r²SCAN gives Ti4Ni4In2BiSb in I-4 (-0.5% biaxial strain in the (001) plane) a computed energy band gap of 0.50 eV.

HSE predicts that InGa₄Bi₅ in I4̄m2 (cell parameters taken from InGa₄Sb₅) has a computed energy band gap of 0.00 eV.